First-principles data

Calculations on Nb5CoRu5Pt in Imm2 with r²SCAN+rVV10 yield an average volume per atom of 15.1 Å³ per atom.